MnCr2Se4 (Fd-3m), neutral Cr-on-Mn antisite, 28-atom cell
functional: PBEsol
net spin magnetic moment per cell: 43 μ_B
maximum site-projected spin moment: 3.949 μ_B

cubic sodium rhenium fluoride NaReF<sub>6</sub> (Fm-3m, cubic), (001) face, 8.4-Å-thick slab
functional: HSE06
ionization potential (IP): 7.61 eV

double perovskite Ba<sub>2</sub>CaTeO<sub>6</sub>, (110) face, 5.9-Å-thick slab
functional: HSE06
calculated electronic band gap: 3.51 eV

trigonal intermetallic BaCa<sub>3</sub>Al<sub>8</sub> (P3m1, trigonal), neutral calcium on the aluminum site (Ca<sub>Al</sub>) (site 2 of 4), 36-atom host supercell, chemical potentials taken from the elemental phases
functional: PET-OMat-S (machine-learned potential)
formation enthalpy: 0.97 eV

TaTiMoPt (I4/mmm)
functional: r2SCAN
mass per unit volume: 13.35 g/cm^3
average distance from each atom to its closest neighbor: 2.745 Å
lattice constant a: 4.566 Å
c: 12.40 Å
mean Ti–neighbor distance (14 nearest neighbors): 2.942 Å
mean Ta–neighbor distance (14 nearest neighbors): 2.943 Å

monoclinic La<sub>4</sub>Y<sub>2</sub>C<sub>3</sub>Se<sub>3</sub> (C2/m, monoclinic)
functional: HSEsol
remark: doubtful: it includes the strain energy of another functional's geometry
alloy formation enthalpy from the R-3m parent compounds Y<sub>2</sub>CSe and La<sub>2</sub>CSe: 29.35 meV/atom

trigonal intermetallic Y<sub>2</sub>Pt<sub>4</sub>InGa (P-3m1, trigonal), (10-10) face, 3.8-Å-thick slab
functional: PBEsol
specific surface energy: 1.88 J m-2

CdZnO2 (Cmc21)
functional: HSE06
lattice constant a: 3.148 Å
lattice parameter b: 12.67 Å
c: 5.207 Å
mass per unit volume: 6.709 g/cm^3
average distance from each atom to its closest neighbor: 2.035 Å
shortest interatomic distance d<sub>min</sub>: 1.970 Å

orthorhombic calcium platinum germanide Ca<sub>2</sub>Pt<sub>2</sub>Ge (Fdd2, orthorhombic), (100) face, 4.9-Å-thick slab
functional: r²SCAN+SOC
work function: 3.57 eV

Hg10SSeTe8 (P1, No. 1), bismuth atom occupying a tellurium lattice site (BiTe) (site 7 of 8), 1 out of 16
functional: TM
remark: doubtful: the moment doesn't fit the electron count, so bands are partly filled on this k-mesh
net spin magnetic moment per cell: 0.556 μ_B
maximum site-projected spin moment: 0.115 μ_B

cubic manganese ruthenium arsenide MnRu<sub>2</sub>As (Fm-3m, cubic)
functional: r2SCAN
net magnetic moment μ: 1.00 μB/atom

orthorhombic calcium tin sulfide CaSn<sub>2</sub>S<sub>5</sub> (Pmmn, orthorhombic), two-dimensional crystal, layer count 1
functional: HISS
ionization potential (IP): 7.40 eV

orthorhombic intermetallic PtAl<sub>3</sub> (Pnma, orthorhombic), (100) face, 10.2-Å-thick slab
functional: HSE06
work function: 4.35 eV

rhombohedral magnesium zinc oxide Mg<sub>5</sub>ZnO<sub>6</sub> (R32, rhombohedral), substitutional indium on the zinc site (In<sub>Zn</sub>), 1 out of 4
functional: PBEsol
substitution energy: 1.75 eV

rhombohedral WSTe (R3m, rhombohedral)
functional: rVV10
remark: doubtful: the gap is so narrow that the bands may be inverted
reciprocal of the direction-averaged inverse hole effective mass: 0.641 m0

rhombohedral titanium tungsten aluminum carbide Ti<sub>4</sub>WAl<sub>2</sub>C<sub>3</sub> (R3m, rhombohedral), neutral tungsten on the aluminum site (W<sub>Al</sub>) (next to 6 Al and 6 Ti), 40-atom host supercell, chemical potentials taken from the elemental phases
functional: PBEsol
formation enthalpy: 2.36 eV